Calculations on trigonal barium gallium hydride BaGa₂H₂ [#164] (DFT-r2SCAN optimised crystal structure) with LAK + Boltzmann transport with a constant relaxation time (remark: the same calculation in r2SCAN missed its lab check on Hall coefficients for a constant mean free path; its Fermi surface is small, so slight doping could change this greatly; the mean Hall coefficient's sign depends on the scattering that is assumed) yield a low-field ordinary Hall constant at 295 K for a field applied along the a direction (positive if hole-like) of -77.0 ×10⁻¹⁰ m³/C, a RH (ordinary, B → 0, B ∥ c, T = 295 K, negative if electron-like) of 573 ×10⁻¹⁰ m³/C and an ordinary Hall coefficient R0 in the weak-field limit at 295 K, averaged over directions (negative for electron-like carriers) of 140 ×10⁻¹⁰ m³/C.

Calculations on the gas-phase reaction Ge(tBu)Cl3 → GeHCl3 + Me2C=CH2 with r2SCAN-D4//PBE0-D3(BJ) (remark: not checked against measurements) yield a ΔH_298K for the reaction of 130.6 kJ/mol.

Calculations on an O atom (bonded to 1 In, 1 Ga and 2 Zn at 2.01 to 2.19 Å) in amorphous In-Ga-Zn-O (In:Ga:Zn = 1:3:6) (melt-quench model no. 2, without defects) with HSE06 on r2SCAN geometries (remark: such values missed their lab check; a learned potential made the glass; the sign means little, as η is near 1) yield a ¹⁷O QCC (C_Q) of 2.81 MHz.

With LAK on r2SCAN geometries, we obtain for a Zn atom (bonded to 4 O; to 5 O without the defect; 2.13 Å from the defect) at an O vacancy (charge 0; the missing O was bonded to 1 In, 1 Ga and 2 Zn; nearest metals In at 1.7 Å, Zn at 1.9 Å, Zn at 2.1 Å, Ga at 2.6 Å and In at 3.3 Å) in amorphous InGaZnO₄ (remark: such values missed their lab check; a learned potential made the glass) a nuclear quadrupole coupling constant C_Q of ⁶⁷Zn of 15.9 MHz.

With r2SCAN-D4 on a saddle from the learned potential OrbMol-v2, we obtain for the gas-phase oxidative addition MoCp2 + H2 → MoH2Cp2 (remark: not checked against measurements; DFT didn't confirm this saddle) a singlet transition-state energy without ZPE relative to the free reactants of 38.8 kJ/mol.

With DFT-LDA, we obtain for wurtzite-type GaN with gadolinium substituted on 33.3% of the cation sites ((0001) film, 0% biaxial strain, one Ga₃₂Gd₁₆N₄₈ SQS) (remark: not checked against measurements) a longitudinal acoustic velocity along c (open circuit) of 5.84 km s⁻¹.

Calculations on tetragonal strontium silver silicide SrAg₂Si₂ [#139] (J ⟂ [1-10] within the (111) surface plane, single crystal, Fuchs-Sondheimer-type diffuse surfaces with p = 0) with r2SCAN + a Boltzmann size-effect model (remark: not checked against measurements; its bulk resistivity comes from a calculation that missed its lab check) yield a thin-film resistivity at 295 K and 5 nm thickness of 17.9 uOhm cm, a thin-film resistivity at 295 K and 10 nm thickness of 13.2 uOhm cm and a thin-film resistivity at 295 K and 20 nm thickness of 10.6 uOhm cm.

With rev-vdW-DF2, we obtain for one Mn atom on a free-standing 1H-TaS₂ monolayer with a top-bottom S vacancy pair at the closest possible separation (as adsorbed) (remark: the same calculation in r2SCAN+rVV10 missed its lab check) a distance from the sheet's mid-plane of 2.07 Å.

Calculations on an O vacancy holding two H in amorphous In-Zn oxide (In:Zn = 1:3) (mean over sites) with HISS + transition-state theory with r2SCAN prefactors (remark: a learned potential made the glass; not checked against measurements; in r2SCAN it would probably ionise first at some sites; a larger cell would probably lower r2SCAN's barrier at most sites) yield a decimal logarithm of the per-second rate of the lowest-barrier step from two metal-bonded H to H₂ at 100 °C, charge 0 of -5.1, a decimal logarithm of the per-second rate of the lowest-barrier step from two metal-bonded H to H₂ at 250 °C, charge 0 of 0.1 and a decimal logarithm of the per-second rate of the lowest-barrier step from two metal-bonded H to H₂ at 400 °C, charge 0 of 3.1.

With a collision-limit estimate on ωB97M(2)//PBE0-D3(BJ), we obtain for the gas-phase reaction ZrCp2(NH2)2 → ZrCp2(NH2) + NH2 (remark: not checked against measurements) a maximum possible log10 k∞ at 200 °C, k∞ in s⁻¹ of -19.3, a maximum possible log10 k∞ at 300 °C, k∞ in s⁻¹ of -12.8 and a maximum possible log10 k∞ at 400 °C, k∞ in s⁻¹ of -8.3.

With HSE06-D3(BJ)//r2SCAN+rVV10, we obtain for the reaction GeH4(g) + Cl* → GeH3* + HCl(g) (exchange with a surface group; the two bonds swap partners) at a surface Ge atom on Cl-covered Ge(110) (1.36 nm² cell) (remark: not checked against measurements; a state may be no true minimum; includes the strain of a crowded layer) a product-complex energy relative to the separated reactants (products adsorbed, not yet desorbed) of 1.99 eV.

Calculations on the S_Si-Oᵢ associate in Si-I (charge +1, C1 symmetry, local vibrational mode: the highest of 2, an asymmetric Si-O-Si stretch) with HSE06 at r2SCAN's lattice yield a vibrational wavenumber in the harmonic approximation using a cell with 64 sites and a single k point of 1128 cm-1.